Calculated properties

At the r2SCAN+rVV10 level, triclinic GdAg$_8$In$_7$Te$_{12}$Se$_4$ (P1, No. 1) (remark: the magnetic order is undecided) shows a net magnetization of 0.22 μB/atom.

At the r2SCAN+rVV10 level, hexagonal Sc$_3$Nb$_2$Bi$_3$ (P6$_3$/mcm, No. 193) shows a net magnetization of 0.00 μB/atom.

At the r2SCAN meta-GGA level, ScV4C4 (I4/m) shows a net magnetization of 0.00 μB/atom.

At the r2SCAN meta-GGA level, monoclinic KTi4O4N2 (P21/m, #11) shows a net magnetization of 0.00 μB/atom.

According to r2SCAN meta-GGA, BiCuCl4 (P21/c) has a net magnetization of 0.00 μB/atom.

According to r2SCAN+rVV10, orthorhombic CdZn$_2$Sn$_3$N$_6$ (C222, No. 21) has a net magnetization of 0.00 μB/atom.

At the r2SCAN+rVV10 level, tetragonal ThTe$_4$ (I422, No. 97) shows a net magnetization of 0.00 μB/atom.

According to r2SCAN meta-GGA, tetragonal Mn$_4$FeGa$_3$ (P4/mmm, No. 123) has a net magnetization of 1.90 μB/atom.